Calculated properties

amorphous SiO₂ film surface with an areal OH density of 4.1/nm², reaction O-[C8H11O2Si]* + Ru(EtCp)2 → O-Ru(EtCp)* + [C8H11O2Si]EtCp (Ru(EtCp)2 = bis(ethylcyclopentadienyl)ruthenium) at a full inhibitor layer of trimethoxy(phenyl)silane (bound by SiPh(OMe)3 + H* → SiC8H11O2* + CH4O; 2.1 per nm²), less one molecule per cell,, 1.45 nm² cell, gas at 10 Pa
functional: transition-state theory on ωB97M-V//r²SCAN+rVV10
remark: not checked against measurements; a higher saddle may lie on the way; from a constrained structure, not a true saddle; one patch of a glass that a learned potential made; the reference layer relaxed to a lower form; the slab has a lower form; with estimated vibrations
log10 of the net rate per site in s⁻¹ at 150 °C, ignoring competing reactions: -48.4
log10 of the net rate per site in s⁻¹ at 250 °C, ignoring competing reactions: -39.5
log10 of the net rate per site in s⁻¹ at 350 °C, ignoring competing reactions: -33.3

La2Sn5 (Cmmm), r2SCAN structure, axes a < c < b
functional: HSE06 + Boltzmann transport with a constant relaxation time
remark: the same calculation in r2SCAN missed its lab check on Hall coefficients for a constant mean free path; a component's sign depends on the scattering that is assumed; so anisotropic that a polycrystal's value can lie far from the mean
ordinary RH (B ∥ a, B → 0, 295 K): -0.429 ×10⁻¹⁰ m³/C
normal Hall coefficient at 295 K (low field along b, negative for n-type conduction): -1.41 ×10⁻¹⁰ m³/C
low-field ordinary Hall coefficient RH at 295 K for B ∥ c: 5.36 ×10⁻¹⁰ m³/C
295 K ordinary Hall coeff. (low field, avg. over directions, − for electrons, + for holes): 1.17 ×10⁻¹⁰ m³/C

the asymmetric 33° grain boundary (-1 -4 5 14)/(-1 -5 6 13) in hcp Ru
functional: PBEsol + Landauer transport
remark: the same calculation in r2SCAN missed its lab check
resistance-area product: 0.684 fΩ m²
1 − T̄ for electrons incident from the (1̄ 4̄ 5 14) grain (T̄ = mean transmission probability): 54.3 %
1 − T̄ for electrons incident from the (1̄ 5̄ 6 13) grain (T̄ = mean transmission probability): 54.6 %
specific Landauer conductance (per unit area): 0.7963 ×10¹⁵ S/m²

amorphous GaZnO_x (Ga/Zn = 5/1), O vacancy holding one H (charge 0; as H on metal; the missing O was bonded to 3 Ga; nearest metals Ga at 1.6 Å, Ga at 1.7 Å, Ga at 1.9 Å, Zn at 3.2 Å and Ga at 3.3 Å)
functional: r²SCAN
remark: not checked against measurements; a learned potential made the glass; this form is never the stable one in HSE06
rms width of the whole ESR spectrum from In, Ga and H hyperfine coupling: 71.5 mT
square root of the second central moment of the full EPR spectrum due to In, Ga and H hyperfine interactions without the nucleus contributing most: 29.0 mT
spin delocalization (participation ratio, fraction of the ~170-atom cell): 0.045

gaseous WO(NMe2)2⁻, anion of: bis(dimethylamido)oxotungsten
functional: ωB97M-V//ωB97X-D3(BJ)
spin multiplicity of the ground state: 2

gaseous Zn4(C4H10NO)3(OMe)(Me)4 (C4H10NO has SMILES CCN([O-])CC), from the crystal with space group R3, 1 formula unit per primitive cell
functional: rev-vdW-DF2
permanent dipole moment: 0.87 D
smallest harmonic vibrational wavenumber ν̃_min: 39 cm^-1
mean r(Zn–O): 2.085 Å
mean r(Zn–C): 1.966 Å
mean r(Zn–N): 2.117 Å

low-density amorphous structure of InGaZnO₄ at 5.53 grams per cubic centimetre, Zn atom (bonded to 4 O; 2.51 Å from the defect) at interstitial H (charge +1; as a hydroxyl; nearest metals Zn at 2.5 Å, Zn at 2.5 Å, In at 2.8 Å, Zn at 3.4 Å and In at 3.5 Å)
functional: r²SCAN
remark: such values missed their lab check; a learned potential made the glass; the sign means little, as η is near 1
nuclear quadrupole coupling constant C_Q of ⁶⁷Zn: 16.4 MHz
quadrupole asymmetry parameter η: 0.96

free-standing ZrO₂ slab (parent phase: polar orthorhombic Pca21, orientation: (111), cation layers: 10), polar axis c, with 1 × (OH⁻ added on the positive face and H⁺ added on the negative face) per 46 Å² cell
functional: r²SCAN+rVV10
remark: not checked against measurements
⟨M–O⟩ bond length of 2-coordinated O at the negative polar (P⁻) termination: 2.01 Å
average net Bader charge of O with 2 cation neighbors at the P− surface: -1.28 e
⟨M–O⟩ bond length of 3-coordinated O at the negative polar (P⁻) termination: 2.16 Å
average net Bader charge of O with 3 cation neighbors at the P− surface: -1.34 e
⟨M–O⟩ bond length of 4-coordinated O at the negative polar (P⁻) termination: 2.19 Å
average net Bader charge of O with 4 cation neighbors at the P− surface: -1.34 e

dissociative electron attachment to gas-phase SiHI₂ yielding SiHI⁻ + I
functional: CCSD(T)//ωB97X-D3(BJ)
remark: not checked against measurements
Eth (thermochemical, 0 K): 0.33 eV

anatase TiO₂(001) with 4.7 terminal OH groups per nm², hydroxylated, etch step HCl(g) → Cl (on 1 Ti) + H (on 1 O) (HCl splitting its H-Cl bond, starting over Ti and O), 1.28 nm² cell
functional: RPBE//r²SCAN+rVV10
remark: not checked against measurements; other bonds change too
relative energy of the most energetically favourable product found for the same dissociation (separated reactants taken as zero, bonding possibly unlike that in the equation): 0.12 eV

gas-phase reaction SiMe3F → SiMe3 + F
functional: PBE0-D3(BJ)
r(Si-F), leaving ligand, reactant geometry: 1.615 Å
total WMBO to the leaving ligand: 0.65
k_rel (relaxed force constant) of the bond undergoing dissociation: 473 N/m
net charge on the dissociating ligand in the undissociated reactant from Bader analysis: -0.87 e
electronic dissociation energy to unrelaxed fragments: 649 kJ mol⁻¹

gas-phase abstraction pathway from MoF₅ + CH₃ to MoF₄ + CH₃F
functional: transition-state theory with Eckart tunneling on ωB97M-V//ωB97X-D3(BJ)
remark: not checked against measurements
log10 k at 100 °C (high-pressure limit, k in cm³ molecule⁻¹ s⁻¹): -17.9
log10 k at 200 °C (high-pressure limit, k in cm³ molecule⁻¹ s⁻¹): -16.8
log10 k at 300 °C (high-pressure limit, k in cm³ molecule⁻¹ s⁻¹): -16.0
log10 k at 400 °C (high-pressure limit, k in cm³ molecule⁻¹ s⁻¹): -15.4

reaction cyclo[CH(SiCl3)CHCHCHCH]* → cyclo[CH(SiCl2)CHCHCHCH]* + Cl* on Ni/Si-terminated NiSi(010) (axes b < a < c)
functional: optB88-vdW//rev-vdW-DF2
remark: the same calculation in rev-vdW-DF2 missed its lab check
forward activation barrier from the adsorbed reactant: 1.44 eV
ETS − E(gas-phase reactant): -0.84 eV

vanadium(II) chloride (VCl₂) (C2/m)
functional: r²SCAN+rVV10//rev-vdW-DF2
remark: open d shells are described poorly without a U; only collinear orders in a small cell were searched
total magnetization per formula unit: 0.00 μB
largest atomic magnetic moment: 2.58 μB

cuprous oxide (Cu₂O) (Pn3̄m), F interstitial (Fᵢ), with the pure elements as reservoirs
functional: r²SCAN with HSE06 band edges
remark: a lower state may be missing; not checked against measurements
defect formation energy at mid-gap: -1.94 eV
stable charge state q at midgap EF: -1 e

gaseous GeCp, name: (cyclopentadienyl)germanium
functional: ωB97M-V//ωB97X-D3(BJ)
remark: not checked against measurements
adiabatic EA with rearrangement of the anion: 0.59 eV